Computed values

Q: What does PET-OMat-S (machine-learned potential) give for the Sn$_{Bi}$ defect (site 2 of 3) in a sheet of In$_2$SbBi (1 of 6 replaced)?
A: The substitution energy is 0.18 eV.